{"formula": "1L Sb₂Te₃ in contact with Mg (0001)", "xc": "r2SCAN+rVV10", "energy per unit area to separate the interface into unrelaxed slabs [J/m²]": 0.767, "out-of-plane spacing between the 2D layer and the electrode [Å]": 2.53, "work function Φ of the contact [eV]": 3.83, "vacuum level with the sheet relative to that without it [eV]": 0.359}
{"formula": "P6₃/mmc Zr₃Al₃C₅ (0001) covered by Im-3m Li (110)", "xc": "r2SCAN+rVV10", "work of separation [J/m²]": 1.93, "smallest cross-interface atomic separation [Å]": 2.13, "contact potential difference Φ(Li) − Φ(Zr₃Al₃C₅) [eV]": -1.23}
{"formula": "cubic Zn₈TeSe₇", "sg": "No. 216", "xc": "DFT (r2SCAN)", "magnetic moment [μB/atom]": 0.00}
{"formula": "Fm-3m LiBr (100) with a Fm-3m SnF₃ (100) overlayer", "xc": "r2SCAN+rVV10 with HSE06 band edges", "VBO (SnF₃ − LiBr) [eV]": -1.15, "CBO (SnF₃ − LiBr) [eV]": -3.31}
{"formula": "Fm-3m Pt (111) deposited on P6₃/mmc MoTe₂ (0001)", "xc": "r2SCAN+rVV10 with HSE06 band edges", "remark": "this method failed a lab check: a barrier's change between two metals on one substrate", "electron Schottky barrier [eV]": 0.536, "hole Schottky barrier [eV]": 0.672, "measured": "Pt on MoTe2: Schottky barrier for holes 40 meV (few-layer flake, back-gated transistor contact, thermionic emission)"}
{"formula": "Fm-3m Au(111) on R-3c NaNO3(0001)", "xc": "r2SCAN+rVV10", "remark": "this method failed a lab check: work of separation", "work of separation [J/m²]": 0.312}
{"formula": "C2/m MgV2O6(001) on C2/c BiVO4(110)", "xc": "r2SCAN+rVV10", "work of separation [J/m²]": 0.736, "smallest cross-interface atomic separation [Å]": 1.98, "interface dipole (ID) [eV]": 1.13}
{"formula": "P42/mnm CoGa3(100) on Fm-3m Al(100)", "xc": "r2SCAN+rVV10", "work of separation [J/m²]": 2.33, "smallest cross-interface atomic separation [Å]": 2.47, "contact potential difference Φ(CoGa₃) − Φ(Al) [eV]": -0.152}
{"formula": "tetragonal Rh₄Ir₅", "sg": "No. 139", "xc": "DFT (r2SCAN)", "bulk modulus B_0 [GPa]": 337}
{"formula": "Fd-3m C (100) covered by P4/nmm ThOSe (001)", "xc": "r2SCAN+rVV10", "work of separation [J/m²]": 1.15, "smallest cross-interface atomic separation [Å]": 1.95}
{"formula": "P-4m2 Si₃Ge (112) [diamond structure (110)] covered by Pnma La₂TiO₅ (001)", "xc": "r2SCAN+rVV10", "work of separation [J/m²]": 1.82, "smallest cross-interface atomic separation [Å]": 1.67, "interface dipole (ID) [eV]": -2.62}
{"formula": "I-42d CuInS₂ (101) covered by R-3m MgAl₂Se₄ (0001)", "xc": "r2SCAN+rVV10", "work of separation [J/m²]": 0.197, "smallest cross-interface atomic separation [Å]": 3.39, "interface dipole (ID) [eV]": -0.0909}
{"formula": "PbSb₂Te₄ homobilayer", "xc": "r2SCAN+rVV10", "normal stiffness [GPa/nm]": 30.5, "k_s [GPa/nm]": 17.5, "interlayer distance between facing atomic planes [Å]": 2.94}
{"formula": "P3₁21 Te (10-10) covered by P6/mmm VB₂ (10-12)", "xc": "r2SCAN+rVV10", "remark": "this method failed a lab check: work of separation", "work of separation [J/m²]": 2.41}
{"formula": "Cmcm AgCuS (010) covered by Pm-3m ScAl₃ (100)", "xc": "r2SCAN+rVV10", "remark": "this method failed a lab check: work of separation", "work of separation [J/m²]": 1.83}
{"formula": "R-3c Al₂O₃ (11-23) covered by Fm-3m La (100)", "xc": "r2SCAN+rVV10", "smallest cross-interface atomic separation [Å]": 2.40, "interface dipole (ID) [eV]": 0.140}